Q: What does DFT (PBEsol) give for ordered Mg0.5Zn0.5Se in R-3m, no. 166?
A: The shear modulus (Hill average) is 35.24 GPa, the Young's modulus (Hill average) is 91.08 GPa, the elastic constant C11 is 124.5 GPa, the elastic constant C12 is 51.80 GPa and the elastic constant C13 is 42.98 GPa.

Task: estimate the MACE-MPA-0 (machine-learned potential) result for C2SiTa in Pmn21, no. 31.
Answer: shear modulus (Hill average) 59.93 GPa, Young's modulus (Hill average) 158.1 GPa, Poisson's ratio (Hill average) 0.319, longitudinal speed of sound in a polycrystal 5.330 km/s, transverse speed of sound in a polycrystal 2.748 km/s and elastic Debye temperature 398.0 K